Calculated properties

A S-for-O substitution (SO) in monoclinic BaH4O2Br2 (C2/c) (1 in 16) was studied in DFT-PBEsol, where its calculated largest gap near EF equals 4.371 eV and its calculated highest occupied to lowest unoccupied eigenvalue gap equals 4.371 eV.
Within r2SCAN+rVV10, rhombohedral SrGe2As2 (R-3m) is found to have an atomic volume of 23.7 Å3/atom.
the monoclinic Pd5Ni7(100) surface (C2/m) (5.8 Å film) was studied in DFT (r2SCAN), where its E_vac − EF equals 4.70 eV.
the tetragonal CaY4Rh5(110) surface (P4/mmm) (9.6 Å film) was studied in hybrid DFT (HSE06), where its E_vac − EF equals 3.46 eV.